r2SCAN with a full core hole gives the mean spectrum of 8 random O atoms in amorphous Ga-Zn oxide (Ga:Zn = 5:1) (defect-free, quenched sample 1, 1 eV broadening, energy scale calibrated to ZnO's measured peak) (remark: not checked against measurements; a learned potential made the glass) an O K-edge peak absorption cross section (single peak) of 1.18 Mb. r2SCAN with a full core hole predicts that an O atom (of a hydroxyl; neighbours Ga at 1.87 Å (which has 4 O), Ga at 1.90 Å (4 O); H at 1.000 Å; 1.0 Å from the defect) at interstitial H (charge +1; as a hydroxyl; nearest metals Ga at 2.5 Å, Ga at 2.5 Å, Zn at 2.6 Å, In at 2.9 Å and In at 3.2 Å) in amorphous InGaZnO4 of low density (4.75 g/cm³) (1 eV broadening, energy scale calibrated to ZnO's measured peak) (remark: not checked against measurements; a learned potential made the glass; the structure isn't a minimum in HSE06) has an O K-edge peak absorption cross section (single peak) of 1.65 Mb. r2SCAN with a full core hole gives an O atom (neighbours Zn at 1.93 Å (which has 4 O), Zn at 1.98 Å (4 O), In at 2.02 Å (5 O), Zn at 2.18 Å (5 O)) in amorphous oxide of In and Zn in the atomic ratio 1:2 (pristine, quenched model 5, 1 eV broadening, energies calibrated against the measured ZnO peak) (remark: not checked against measurements; a learned potential made the glass) a cross section at the 1st of 2 maxima in the O K-edge NEXAFS spectrum of 0.93 Mb and a cross section at the 2nd of 2 maxima in the O K-edge NEXAFS of 0.80 Mb. r2SCAN with a full core hole gives an O atom (neighbours Ga at 1.83 Å (which has 4 O), Ga at 1.85 Å (4 O), Zn at 1.97 Å (4 O)) in amorphous Ga-Zn oxide (Ga:Zn = 2:1) (defect-free, quenched sample 5, 1 eV broadening, energy scale calibrated to ZnO's measured peak) (remark: not checked against measurements; a learned potential made the glass) a cross section at the 1st of 3 maxima in the O K-edge NEXAFS spectrum of 1.09 Mb, a cross section at the 2nd of 3 maxima in the O K-edge NEXAFS of 1.12 Mb and a σ_abs at the 3rd of 3 O K-edge peaks of 0.37 Mb. LAK with a full core hole on r2SCAN geometries gives an O atom (neighbours Ga at 1.82 Å (which has 4 O), Ga at 1.87 Å (5 O), Ga at 2.01 Å (5 O)) in amorphous oxide of In and Ga in the atomic ratio 1:5 (pristine, quenched model 2, 1 eV broadening, energies calibrated against the measured ZnO peak) (remark: not checked against measurements; a learned potential made the glass) a cross section at the 1st of 3 maxima in the O K-edge NEXAFS spectrum of 0.99 Mb, a cross section at the 2nd of 3 maxima in the O K-edge NEXAFS of 0.90 Mb and a σ_abs at the 3rd of 3 O K-edge peaks of 0.37 Mb. LAK with a full core hole on r2SCAN geometries predicts that the mean spectrum of 56 random O atoms in amorphous In-Ga-Zn oxide (In:Ga:Zn = 2:1:2) (defect-free, 1 eV broadening, energy scale calibrated to ZnO's measured peak) (remark: not checked against measurements; a learned potential made the glass) has an O K-edge peak absorption cross section (single peak) of 0.91 Mb. r2SCAN with a full core hole predicts that an O atom (neighbours Ga at 1.88 Å (which has 4 O), Zn at 1.99 Å (4 O), Zn at 2.00 Å (4 O), Zn at 2.08 Å (5 O)) in amorphous oxide of Ga and Zn in the atomic ratio 1:5 (pristine, quenched model 5, 1 eV broadening, energies calibrated against the measured ZnO peak) (remark: not checked against measurements; a learned potential made the glass) has a cross section at the 1st of 3 maxima in the O K-edge NEXAFS spectrum of 1.25 Mb, a cross section at the 2nd of 3 maxima in the O K-edge NEXAFS of 1.12 Mb and a σ_abs at the 3rd of 3 O K-edge peaks of 0.46 Mb. r2SCAN with a full core hole predicts that an O atom (neighbours Ga at 1.89 Å (which has 6 O), In at 2.06 Å (5 O), In at 2.11 Å (5 O)) in amorphous In-Ga oxide (In:Ga = 1:2) (defect-free, quenched sample 3, 1 eV broadening, energy scale calibrated to ZnO's measured peak) (remark: not checked against measurements; a learned potential made the glass) has a cross section at the 1st of 3 maxima in the O K-edge NEXAFS spectrum of 0.93 Mb, a cross section at the 2nd of 3 maxima in the O K-edge NEXAFS of 0.78 Mb and a σ_abs at the 3rd of 3 O K-edge peaks of 0.95 Mb. r2SCAN with a full core hole gives an O atom (neighbours Zn at 1.86 Å (which has 4 O), Zn at 1.88 Å (4 O), Zn at 1.91 Å (4 O)) in amorphous Ga-Zn oxide (Ga:Zn = 1:2) (defect-free, quenched sample 6, 1 eV broadening, energy scale calibrated to ZnO's measured peak) (remark: not checked against measurements; a learned potential made the glass) a cross section at the 1st of 2 maxima in the O K-edge NEXAFS spectrum of 0.99 Mb and a cross section at the 2nd of 2 maxima in the O K-edge NEXAFS of 0.69 Mb.